First-principles data

Task: estimate the ωB97M-V//ωB97X-D3(BJ) result for gaseous InMe(OAc) (name: (acetato)(methyl)indium) (remark: not checked against measurements).
Answer: IP_vert 7.59 eV, adiabatic ionization potential 6.46 eV, vertical electron affinity EA_v 1.28 eV, EA (adiabatic) 1.79 eV and anion vertical electron detachment energy (VEDE) 2.28 eV

Q: What does PBE0-D3(BJ)//ωB97X-D3(BJ) give for gaseous AgH (name: silver monohydride) (remark: not checked against measurements)?
A: The IP_vert is 9.27 eV, the adiabatic ionization potential is 9.22 eV, the vertical electron affinity EA_v is 0.54 eV, the EA (adiabatic) is 0.59 eV and the anion vertical electron detachment energy (VEDE) is 0.61 eV.